Calculated properties

r2SCAN+rVV10 predicts that the reaction Si-H* + Ti(OMe)4 → Si-Ti(OMe)3* + MeOH (ligand exchange on a hydrogen-ended surface) on Si(100)-(2×1), with one H on each dimer atom (1.18 nm² cell) has a change in the cell's outward dipole (at the transition state, from the surface before the step) of 0.77 e Å, a Hirshfeld charge of the reacting Si atom (at the transition state) of -0.08 e, a Hirshfeld charge of the reacting H atom (at the transition state) of 0.04 e, a Hirshfeld charge of the reacting Ti atom (at the transition state) of 0.96 e, a Hirshfeld charge of the reacting O atom (at the transition state) of -0.21 e and a change in the cell's outward dipole (after the step, with any gaseous product gone, from the surface before the step) of 0.47 e Å.

CCSD(T)//ωB97X-D3(BJ) predicts that the homogeneous gas-phase silylation step Sn(CH3)4 + Si2H6 → Sn(SiH3)(CH3)3 + SiH3CH3 (remark: not checked against measurements) has a reaction enthalpy at 298 K of -33.5 kJ/mol.

r²SCAN gives the F-C pair (F_i–C_i) in 4H-SiC (4H phase, in the -3 charge state) a Bader charge of Si (one atom 2.7 Å from the defect's centre) of 2.77 e, a Bader charge of Si (one atom 2.8 Å from the defect's centre) of 2.76 e, a Bader charge of Si (one atom 2.9 Å from the defect's centre) of 2.75 e, a Bader charge of C (one atom 2.9 Å from the defect's centre) of -2.70 e, a Bader charge of C (mean over 2 atoms 3.0 Å from the defect's centre) of -2.71 e and a Bader charge of Si (one atom 3.0 Å from the defect's centre) of 2.70 e.

r2SCAN+rVV10//rev-vdW-DF2 gives CH3N(CH3)CH2CH2NCH2/NiAl(100) (Al-terminated) (remark: the same calculation in rev-vdW-DF2 missed its lab check) an adsorption energy (negative if bound) of -3.70 eV and a formation energy (against CH4(g), NH3(g) and H2(g)) of 3.28 eV.

PBEsol ΔSCF on HSE06 geometries predicts that an O atom (bonded to 2 Si at 1.62 to 1.63 Å with an angle of 139°; 3.2 Å from the defect's centre; 3.5 Å into the amorphous SiO2 from the other interface) at interstitial C (charge -1; spin moment 1 μB; 4.5 Å into the amorphous SiO2 from the interface) in a stack of SiO2 on (11-20) 4H-SiC (remark: atoms' shifts narrowly missed their lab check; one small model of the interface) has an initial-state part of the O 1s shift (relative to the mean line inside the amorphous SiO2 without the defect) of -0.08 eV and a final-state (screening) part of the O 1s shift (relative to the mean line inside the amorphous SiO2 without the defect) of -0.15 eV.

TASK on r2SCAN+rVV10 geometries gives a slab of hexagonal wurtzite Al0.75Y0.25N(0001) in contact on both sides with the B-terminated surface of short-circuited ZrB2(0001) electrodes (8 cation layers, cation-ordered alloy with the minority species in zigzag chains, AlB2-structured ZrB2 strained into lattice match with the film, sharp-interface monodomain model) (remark: the same calculation in HSE06 missed its lab check; the electrode is strained by up to 5.6%) an electron barrier (interface that the polarization points away from) of 1.72 eV, an electron barrier (interface that the polarization points toward) of 2.88 eV, a hole barrier (interface that the polarization points away from) of 2.58 eV and a hole barrier (interface that the polarization points toward) of 1.42 eV.

RPBE predicts that H diffusion along the coincidence interface of Ru(0001) with Ti(0001) (matched at 16:13 surface cells, rotated by 13.9°, Ti strained by 2.2% and 2.2%) (remark: the same calculation in r2SCAN missed its lab check; an idealized interface; metastable, as the host can rebuild around the defect; the defect probably lies lower away from the interface) has a segregation energy from its most stable site in bulk Ru (negative if bound) of -0.50 eV.

transition-state theory with Eckart tunneling on PW6B95-D3(BJ)//ωB97X-D3(BJ) gives the gas-phase conversion of Ti(OH)Br3 to Ti(OH)2Br2 via protonolysis by H2O with release of HBr (remark: the same calculation in ωB97M-V missed its lab check on rates) a log10 of the rate constant in cm³ molecule⁻¹ s⁻¹ (100 °C, high-pressure limit) of -19.4, a log10 of the rate constant in cm³ molecule⁻¹ s⁻¹ (200 °C, high-pressure limit) of -18.2, a log10 of the rate constant in cm³ molecule⁻¹ s⁻¹ (300 °C, high-pressure limit) of -17.4 and a log10 of the rate constant in cm³ molecule⁻¹ s⁻¹ (400 °C, high-pressure limit) of -16.7.

HSE06 predicts that Cr on Ga's site in zinc-blende GaP [F-43m] (charge 0, spin 3/2, about C3v symmetry, nucleus: P with 3 Ga at 2.35 to 2.38 Å and 1 Cr at 2.36 Å, 2.36 Å from the atom with the most spin, mean of 3 alike) (remark: the isotropic part lacks core polarization) has an isotropic ³¹P hyperfine coupling a of -64.9 MHz and an axial ³¹P hyperfine coupling b (A∥ = a + 2b) of -14.0 MHz.

HSE06 ΔSCF on r2SCAN geometries predicts that an In atom (with a share of the trapped electrons; neighbours O at 2.10, 2.20 and 2.21 Å; nearest metal In at 2.86 Å; 1.7 Å from the defect) at an O vacancy with one H 3.1 Å away (charge -1; as H on metal; the missing O was bonded to 1 In, 1 Ga and 2 Zn; the metals nearest to the vacant site are In at 1.7 Å, In at 2.1 Å, Zn at 2.2 Å, Ga at 2.7 Å and Zn at 3.2 Å) in a-InGaZnO (In:Ga:Zn = 1:1:2) (remark: not checked against measurements; a learned potential made the glass; metals trap two of the electrons, and in HSE06 such forms are almost never as stable as charge +1; includes a lasting rearrangement of the glass; without the cell's charged background, about 0.2 eV higher per unit of positive charge) has a core-level In 3d binding-energy shift (relative to its element's mean in the defect-free film) of -0.18 eV.

r²SCAN gives W diffusion by exchange with a vacancy in IrAl [Pm-3m] (replacing aluminum, with an aluminum-site vacancy as its partner) (remark: not checked against measurements; the ideal crystal is unstable in this method; may not be converged with the cell's size) a solute-vacancy binding energy (positive if they attract) of 0.55 eV.

r2SCAN+rVV10 predicts that a shorted capacitor of monoclinic (P21/c) Hf0.5Zr0.5O2 (001) between O-ended RuO2(100) electrodes (8 cation planes thick, ordered alloy, clamped to the polar phase's lattice, twofold axis a along the polar phase's long axis, rutile RuO2 strained to fit the film, abrupt single-domain model, at the narrower of its two interfaces) (remark: not checked against measurements; the film reconstructed here) has an areal density of contacts from the film's O to the electrode's Ru of 6.3 per nm², a shortest length of contacts from the film's O to the electrode's Ru of 1.89 Å, a mean length of contacts from the film's O to the electrode's Ru of 1.99 Å, an areal density of contacts from the film's Zr to the electrode's O of 5.0 per nm², a shortest length of contacts from the film's Zr to the electrode's O of 2.09 Å and a mean length of contacts from the film's Zr to the electrode's O of 2.37 Å.

PBEsol predicts that a single B adatom on Pd(100) (remark: not checked against measurements) has an adsorption energy from the free atom (negative if bound) of -8.390 eV.

r2SCAN molecular dynamics predicts that one impact of a neutral 25 eV Ar atom on bare α-quartz SiO2(0001), closed by siloxane bridges (incident along the normal, on a line that passes 1.66 Å from O at the top and 1.59 Å from O 0.2 Å below the top, slab at 0 K, depths below the host's highest atom, negative above it) (remark: one trajectory, not a mean) has a gain in potential energy (at 35.6 fs) of 7.42 eV, a gain in potential energy (at 44.5 fs) of 8.87 eV, a gain in potential energy (at 91 fs) of 13.92 eV, a gain in potential energy (at 222.3 fs) of 10.70 eV, a gain in potential energy (at 348.3 fs) of 7.21 eV and a gain in potential energy (at 516.3 fs) of 5.49 eV.

B3LYP-D4/C-PCM predicts that the aqueous cleavage of the Ti-N bond of Ti(OH)3-NHTi(OH)3 (a cluster model of the oxidised surface of a nitride of Ti) by acid hydrolysis with H3O⁺ (3 further explicit waters, etchant at 1 mol/L, hydrolysis) (remark: this method missed its lab check; rough, as its top isn't a saddle; the metal has fewer neighbors than in many solids, so may react far more easily than its film; the metal may hold too few waters; ωB97M-V's barriers on metals are below measured ones; forms with a further bridge, which can be much lower, were left out) has a Gibbs energy rise at 25 °C (between the two points that set ωB97M-V's barrier) of 21.2 kJ/mol.

r2SCAN+rVV10 gives one He atom in a-LaAlO3 (at one cell's bottleneck, in a ring of 2 Al, 2 La and 4 O atoms, centred 1.2 Å from the nearest atom of the undisturbed glass, closest contact He to O 2.18 Å) (remark: not checked against measurements; a learned potential made the glass; bonds of the glass change) a barrier to permeation (highest point of the easiest path through the glass, relative to the free gas) of 1.20 eV, a barrier to diffusion (highest point of the easiest path through the glass, relative to the lowest site) of 0.99 eV and a zero-point correction to the barrier to permeation of 0.06 eV.

r2SCAN ΔSCF on r2SCAN+rVV10 geometries predicts that a Cl atom (bonded to Si, and to 2 Hf of the surface; one of 2 alike) of intact adsorbed SiCl4 on clean m-HfO2(001) (at a coverage of 0.95/nm²) (remark: not checked against measurements; the surface is metastable, as it has a lower form; at best metastable, as a reacted form is lower) has a core-level Cl 2p3/2 binding-energy shift (relative to Cl bonded to Si in gaseous SiCl4) of -2.06 eV, an initial-state part of the Cl 2p3/2 shift (relative to Cl bonded to Si in gaseous SiCl4) of -0.45 eV and a final-state (screening) part of the Cl 2p3/2 shift (relative to Cl bonded to Si in gaseous SiCl4) of -1.61 eV.

HSE06 on r2SCAN+rVV10 geometries predicts that a free-standing (001) film of 2 cation layers cut from α-PbO2-type (Pbcn) TiO2 (indexed on a 4.5 × 5.5 × 4.9 Å cell, bare) (remark: not checked against measurements; the film left that phase as it relaxed, and what it became depends on the search) has an excess energy per surface area (mean of both faces, relative to the crystal) of 0.788 J/m².

HSE06 predicts that the vacancy-S pair (VAl–SN) in wurtzite AlN [P63mc] (charge -1, spin 1/2, about C1 symmetry, nucleus: Al with 4 N at 1.87 to 1.89 Å, 1.89 Å from the atom with the most spin) (remark: the isotropic part lacks core polarization) has an isotropic ²⁷Al hyperfine coupling a of -25.8 MHz and an axial ²⁷Al hyperfine coupling b (A∥ = a + 2b) of 1.25 MHz.

rev-vdW-DF2 gives the band of the rock of CH3 bonded to In (the highest in wavenumber of 3 such; one mode per cell) at the reacting site after the step InMe3 → InMe2* + Me* on Rh(111) (clean) (1.0 nm² supercell) (remark: not checked against measurements; the product may have lower forms) an infrared intensity (per cell, field normal to the surface) of 28 km/mol.

LAK on r2SCAN geometries predicts that an O atom (bonded to 1 In, 2 Ga and 1 Zn at 1.88 to 2.40 Å) in a-InGaZnO (In:Ga:Zn = 1:4:1) (pristine structure from quench run 5) (remark: such values missed their lab check; a learned potential made the glass) has a quadrupole coupling C_Q of ¹⁷O of -4.01 MHz.

LAK on r2SCAN geometries gives an O atom (bonded to 3 In; 2.83 Å from the defect) at an O vacancy with one H 2.7 Å away (charge -1; as H on metal; the missing O was bonded to 2 In and 1 Ga; the metals nearest to the vacant site are In at 1.5 Å, Ga at 1.7 Å, In at 2.9 Å, Zn at 3.2 Å and In at 3.3 Å) in a-InGaZnO (In:Ga:Zn = 3:1:1) (remark: such values missed their lab check; a learned potential made the glass; metals trap two of the electrons, and in HSE06 such forms are almost never as stable as charge +1; includes a lasting rearrangement of the glass) a quadrupole coupling C_Q of ¹⁷O of 3.26 MHz.

ωB97M-V//r2SCAN+rVV10 gives ZrCp(NMe2)3 adsorbed on GaN(0001), with NH2 on three in four of the top Ga atoms and NH3 on the rest (coverage 0.95 per nm², intact) (remark: not checked against measurements; the slab has an unscreened polarization field) an adsorption energy (negative if bound) of -0.90 eV.

rev-vdW-DF2 gives Rh(PF3)2(ad) → Rh(PF3)(ad) + PF3(ad) on RhSi(011) (MnP prototype, axis lengths b < a < c, Si-terminated) with Si precoverage 12.6 nm⁻² (1.58 nm² surface supercell) (remark: this method missed its lab check on clean surfaces' barriers; the barrier may be too high, as the path starts above the reactants' lowest state; the search may have missed a lower arrangement of the layer) an activation barrier from the adsorbed reactant of 0.60 eV, a reverse activation barrier from the separately adsorbed products of 0.69 eV and an energy of the transition state less that on the clean surface, both relative to the gas of -0.60 eV.

G0W0@ωB97X-D3(BJ)//ωB97X-D3(BJ) gives gaseous ZnH(NEt2) (name: (diethylamido)hydridozinc) (remark: not checked against measurements) a binding energy of occupied level 2 (counted from the highest, with levels of like energy grouped) of 10.7 eV, a binding energy of occupied level 3 (counted from the highest, with levels of like energy grouped) of 11.9 eV, a binding energy of occupied level 4 (counted from the highest, with levels of like energy grouped) of 12.1 eV, a binding energy of occupied level 5 (counted from the highest, with levels of like energy grouped) of 12.3 eV, a binding energy of occupied level 6 (counted from the highest, with levels of like energy grouped) of 13.2 eV and a binding energy of occupied level 7 (counted from the highest, with levels of like energy grouped) of 13.8 eV.

TASK on r2SCAN+rVV10 geometries gives the short-circuited Ru(0001)/Pca2_1-HfO2(111)/Ru(0001) heterostructure (6 cation planes thick, hcp Ru strained to fit the film, abrupt single-domain model, polarization counted from cubic fluorite, with 1/2 O added and 1/2 H added for each outermost cation at its top interface, polarized toward the top interface) (remark: not checked against measurements) an out-of-plane electric field in the film (negative if it opposes the polarization) of 2.0 MV/cm.

r2SCAN+rVV10 with HSE06 band edges predicts that Pb on the Al site (PbAl) in Al4Sb3As [P-43m] (chemically ordered alloy) (remark: this method missed its lab check on levels) has a zero phonon line (hole capture at charge 0) of 1.00 eV, a relaxation energy (hole capture at charge 0) of 0.14 eV, a mean phonon energy (hole capture at charge 0) of 24 meV, a lower bound on the Huang Rhys factor (hole capture at charge 0) of 5.9, a classical barrier to nonradiative capture (hole capture at charge 0) of 1.32 eV and an emission width at 300 K (hole capture at charge 0) of 0.21 eV.

RPBE ΔSCF on r2SCAN+rVV10 geometries gives a Ta atom (bonded to 5 Cl, and to 3 Co of the surface) of intact adsorbed TaCl5 on bare Co(0001) (coverage 1.19 per nm²) (remark: not checked against measurements; about the mean of a spin-split line; less sure for a transition metal in a compound) a core-level Ta 4f7/2 binding-energy shift (relative to Ta bonded to 5 Cl in gaseous TaCl5, after adding the adsorbate-free surface's work function) of -4.61 eV.

LDA predicts that a bilayer of GaSe-type GaInSe2 (Se-Ga-In-Se from the bottom) on ZrSe2 in AbC BaaB stacking (stacking notation starts at the bottom, capitals mark anions, common in-plane lattice imposed on the layers) (remark: not checked against measurements) has an energy relative to AbC AccA stacking of 23.08 meV per unit cell, an interlayer spacing between the facing atomic planes of 3.036 Å, an electrostatic potential step (vacuum above minus below) of -328.6 mV, an interlayer shear mode of rigid layers of 10.8 cm-1 and an interlayer breathing mode of rigid layers of 27.5 cm-1.

DD-RSH-CAM predicts that Mn on the Al site (MnAl) in zinc-blende AlP (remark: this method missed its lab check on levels) has a zero phonon line (electron capture at charge 0) of 1.81 eV, a relaxation energy (electron capture at charge 0) of 0.18 eV, a mean phonon energy (electron capture at charge 0) of 45 meV, a lower bound on the Huang Rhys factor (electron capture at charge 0) of 4.0, a classical barrier to nonradiative capture (electron capture at charge 0) of 3.67 eV and an emission peak if radiative (electron capture at charge 0) of 1.63 eV.

r²SCAN predicts that mode I cleavage on (10-11) in TaN [P-62m] (ε-phase structure, cleaved between atomic planes 0.53 Å apart, N-terminated on both faces) (remark: r2SCAN probably overstates the clean faces' magnetism) has a traction (at a rigid opening of 0.15 Å) of 30.9 GPa, a traction (at a rigid opening of 0.3 Å) of 45.3 GPa, a traction (at a rigid opening of 0.45 Å) of 49.3 GPa, a traction (at a rigid opening of 0.6 Å) of 47.3 GPa, a traction (at a rigid opening of 0.8 Å) of 40.2 GPa and a traction (at a rigid opening of 1.05 Å) of 29.3 GPa.

RPBE + transition-state theory with a kT/h prefactor gives a normal Hf-O bond at the orthorhombic HfO2(100)/amorphous SiO2 interface (0.6 Å into the orthorhombic HfO2 from interface 1, total charge 0, reaction: Hf-O + H2 → Hf-H + H-O) (remark: one path at one site in one model; not checked against measurements) a log10 of the zero-point-corrected forward rate per second (at 125 °C) of -10.1, a log10 of the zero-point-corrected forward rate per second (at 400 °C) of -0.5, a log10 of the zero-point-corrected reverse rate per second (at 125 °C) of 4.0 and a log10 of the zero-point-corrected reverse rate per second (at 400 °C) of 7.9.